First-principles data

optB88-vdW//rev-vdW-DF2 gives the reaction IrO(EtCp)* → Ir(EtCp)* + O* on Ir(211) (remark: this method puts whole depositions too far uphill) a reaction energy (each species adsorbed separately) of -0.93 eV.

optB88-vdW//rev-vdW-DF2 predicts that the step in which adsorbed CH3C(CH)CC(CH)CH3 and adsorbed O react to give adsorbed CH3C(C)CC(CH)CH3 and adsorbed OH on Ru(10-11) (remark: not checked against measurements) has a reaction energy (each species adsorbed separately) of 0.31 eV.

RPBE//r2SCAN+rVV10 gives the reaction C2H3O2* → CH3* + CO2 at a full inhibitor layer of acetic acid (bound by AcOH → C2H3O2* + ½ H2; 7.4 per nm²) on bare W(110) slab (1.48 nm² cell) (remark: r2SCAN+rVV10 missed its lab check on layers' densities and losses) a reaction energy (to the adsorbed products) of 3.38 eV, a reaction energy (to the separated products) of 1.40 eV and a desorption energy of the gaseous product of -1.97 eV.

PBE0-D3(BJ) on r2SCAN+rVV10 geometries gives the reaction Si-O + H2O → Si-OH + H-O of one molecule with one Si-O bond in glassy Si4O5N2 (at one 1.64 Å bond picked for a low transition state, with the attacked Si bonded to 3 O and 1 N, and the leaving O to 2 Si at an angle of 94° to the bond) (remark: the same calculation in r2SCAN+rVV10 missed its lab check on reaction energies; a learned potential made the glass) a reaction energy (from the free gas and the empty glass, negative if favourable) of -0.71 eV.

rev-vdW-DF2 gives the surface reaction CNH2_ads → NH2_ads + C_ads over Mo(110) (remark: not checked against measurements) a reaction energy (each species adsorbed separately) of -0.80 eV.

r2SCAN+rVV10 gives the reaction O-H* + HfCp(NMe2)3 → O-Hf(C5H5)(NMe2)2* + HNMe2 (HfCp(NMe2)3 = (cyclopentadienyl)tris(dimethylamido)hafnium) at a full inhibitor layer of trimethoxy(propyl)silane (bound by Si(nPr)(OMe)3 + H* → SiC5H13O2* + CH4O; 2.8 per nm²) on OH-terminated amorphous SiO2 (4.1 OH nm⁻²) (1.45 nm² cell) (remark: not checked against measurements; a spectator ligand has slipped on or left its metal; one patch of a glass that a learned potential made; the slab has a lower form) a reaction energy (from the separated reactants to the adsorbed products) of 2.18 eV.

RPBE//rev-vdW-DF2 gives Al(N(CH3)2)2(ad) + RhCl(CO)2(ad) → Al(N(CH3)2)2Cl(ad) + Rh(CO)2(ad) on RhAl(110) (Al/Rh-terminated) (remark: this method puts whole depositions too far uphill) a reaction energy (each species adsorbed separately) of -0.97 eV.

optB88-vdW//rev-vdW-DF2 predicts that the SiH2N(CH3)2* → SiHN(CH3)2* + H* step on the Si-terminated IrSi(011) slab (axes b < a < c) (remark: not checked against measurements) has a reaction energy (each species adsorbed separately) of -0.18 eV.

rev-vdW-DF2 predicts that CCHCHCHCO* → CCHCHCHC* + O* on Rh(111) precovered with 7.9 O/nm² (1.01 nm² cell) (remark: not checked against measurements; the layer rearranges into a higher form than its reference, and a lower one may exist; the search may have missed a lower arrangement of the layer) has a reaction energy (each species adsorbed separately) of 0.71 eV.

r2SCAN+rVV10 gives the reaction [C4H9O3P]H* + HfCl4 → [C4H9O3P]HfCl3* + HCl at a full inhibitor layer of butylphosphonic acid (bound by BuPO3H2 + OH* → PC4H10O3* + H2O; 5.4 per nm²) on amorphous Al2O3 with 7.2 OH per nm² (1.11 nm² cell) (remark: not checked against measurements; a product has no bond to the surface, and might desorb; one patch of a glass that a learned potential made; other bonds change too; the reference layer relaxed to a lower form; the slab has a lower form) a reaction energy (from the separated reactants to the separated products) of 0.45 eV.

r2SCAN+rVV10 gives the reaction Si-N + H2 → Si-H + H-N of one molecule with one Si-N bond in non-crystalline SiBCN with 8 atom % H (represented by Si28B24N54C8H10) (mean over 3 typical bonds) (remark: this method missed its lab check on reaction energies; the glass is a bond-switching model; this glass's gap and easiest reactions may be those of defects; many such bonds gave no path; at some sites the attacked bond doesn't fully break) a reaction energy (from the free gas and the empty glass, negative if favourable) of 1.50 eV.

rev-vdW-DF2 gives the reaction Ti(C6H6)* → Ti(cyclo[CCHCHCHCHCH])* + H* on Si-terminated C54-TiSi2(111) (remark: this method puts whole depositions too far uphill) a reaction energy (each species adsorbed separately) of 0.49 eV.